DFT results

## SnS2 on SnS
r²SCAN+rVV10 results
remark: unreliable, as it has next to no gap
interlayer adhesion energy: 16.0 meV/Å^2
vertical distance between the layers: 3.30 Å
potential step due to the interface dipole: 0.239 eV

## SnS/Bi₂Se₃ vdW heterojunction
r²SCAN+rVV10 results
remark: unreliable, as it has next to no gap
interlayer adhesion energy: 17.6 meV/Å^2
vertical distance between the layers: 3.22 Å
potential step due to the interface dipole: -0.243 eV

## WTeS/PtSe₂ vdW heterojunction
r²SCAN+rVV10 results
interlayer adhesion energy: 16.2 meV/Å^2
vertical distance between the layers: 3.37 Å
potential step due to the interface dipole: 0.0125 eV

## HfS₂/SnS vdW heterojunction
r²SCAN+rVV10 results
interlayer adhesion energy: 17.0 meV/Å^2
vertical distance between the layers: 3.27 Å
potential step due to the interface dipole: 0.299 eV

## Bi₂Se₃/HfSeS vdW heterojunction
r²SCAN+rVV10 results
interlayer adhesion energy: 13.4 meV/Å^2
vertical distance between the layers: 3.37 Å
potential step due to the interface dipole: -0.0237 eV

## InSe/PtS₂ vdW heterojunction
r²SCAN+rVV10 results
interlayer adhesion energy: 12.9 meV/Å^2
vertical distance between the layers: 3.34 Å
potential step due to the interface dipole: -0.0537 eV

## GaSe/WS₂ vdW heterojunction
r²SCAN+rVV10 results
interlayer adhesion energy: 14.8 meV/Å^2
vertical distance between the layers: 3.50 Å
potential step due to the interface dipole: -0.0508 eV

## SnS/PdS₂ vdW heterojunction
r²SCAN+rVV10 results
interlayer adhesion energy: 18.4 meV/Å^2
vertical distance between the layers: 3.14 Å
potential step due to the interface dipole: -0.0993 eV